Crystal & Symmetry & System & Functional & Maximum local spin moment [Bohr magnetons] \\
\hline
Eu2H3Br & P-3m1 & (11-20) surface, 4.0 Å film & PBEsol & 6.646 \\